Compound	Symmetry	System	Functional	Minimum waveguide pitch (two guides, λ = 1310 nm) [nm]
potassium beryllium phosphate (KBePO4)	Pna21, orthorhombic	-	MPB, on r²SCAN with the gap of HSE06	5763
AuInSe2	I-42m	-	MPB, on r²SCAN with the gap of HSE06	1271
KCdGeAs2	P-1, triclinic	-	MPB, on r²SCAN with the gap of HSE06	926
AcAgSe2	P21/c	gap: own, wavelength: 1310, height: 262	MPB, on r²SCAN	1106